Simulation summary

third TS of aqueous Si–N bond scission by HF in Si(NH2)(OH)2-N(SiH3)2 (a molecular model of silicon nitride), 3 further explicit waters, etchant at 1 mol/L, associative path; at this point: 2 H transfers by B3LYP-D4/C-PCM => length of the Si–N bond to the leaving group 2.017 Å, imag. freq. (abs. value) 880 cm^-1
the gas-phase reaction ZrCl3(NiPr2) → ZrCl3(NHiPr) + propene by PBE0-D3(BJ) (remark: not checked against measurements) => ΔH‡_298K for a single step 267.9 kJ/mol, ΔS‡ (298 K, 1 bar), one step 19 J/(mol K)
Ti2N in P42/mnm, titanium-site molybdenum by PBEsol on r2SCAN geometries (remark: not checked against measurements) => Mo impurity formation energy, referenced to bulk Mo and bulk Ti 1.25 eV
thermal Ir ALD on Ir(211) using (MeCp)Ir(CHD) followed by H2O, doses: 10 Pa for 2 s then 100 Pa for 10 s, with 5 s purges, chd: 1,3-cyclohexadiene by a mean-field microkinetic model on rev-vdW-DF2 (worse than guessing on published processes) (remark: this model missed its lab check; every site acts as a step edge in the model; the precursor already loosens a ligand as it lands; the model has no sink for the precursor's carbon, so any that stays limits growth; by-products leave only because the model's crowding weakens their binding; self-limited growth, with solid C favoured; growth that counts as self-limited may still rise with the dose) => net number of Ir atoms deposited per unit area per cycle at 200 °C 1.3 atoms/nm²
Hf0.5Zr0.5O2 in the tetragonal P42/nmc phase with 9.38% cerium substitution on the cation sublattice, stress-free, one quasi-random Zr15Hf14Ce3O64 cell by HSE06 (remark: not checked against measurements) => smallest of the three pseudocubic lattice parameters 5.098 Å, intermediate axis length of the pseudocubic unit cell 5.103 Å, largest of the three pseudocubic cell lengths 5.217 Å
gaseous LaCp2(OH) by PBE0-D3(BJ) => permanent electric dipole moment 0.94 D, orbital energy of the HOMO -6.34 eV, theoretical HOMO–LUMO gap 5.10 eV, vibrational zero-point energy 468.8 kJ/mol, standard entropy S° at 298 K 482 J/(mol K), strongest IR band position (harmonic) 782 cm^-1
cubic Y2O3 in Ia-3, Ge migration by the vacancy mechanism, path: the lowest for long-range travel, on Y's site, paired with a vacancy of Y, charge -2 by HSE06 (remark: a rival form or path lies close; not checked against measurements) => minimum eigenvalue of ΔP_ij = P_ij(saddle) − ⟨P_ij(ground state)⟩, averaged over orientations, P being the elastic dipole tensor (positive for expansion) -9.6 eV, middle principal value of the elastic dipole difference between the transition state and the orientational average of the ground state, positive for expansion -0.6 eV, largest eigenvalue of ΔP_ij = P_ij(saddle) − ⟨P_ij(ground state)⟩ averaged over orientations (positive for lattice expansion) 5.5 eV
bulk InP (F-43m) in which Si substitutes for 6.25% of the P (N_Si = 1.2×10²¹ cm⁻³), periodic array of neutral dopants, at the undoped r2SCAN+rVV10 lattice, no spin-orbit coupling by LAK on r2SCAN geometries (remark: not checked against measurements) => energy of the lowest VBM-derived level in the doped crystal relative to the undoped VBM -0.581 eV, spectral weight (SW) of the lowest of the levels split from the top of the valence band 13 %, doping-induced shift of the second-lowest VBM-derived level 0.247 eV, spectral weight of the second-lowest VBM-derived level 86 %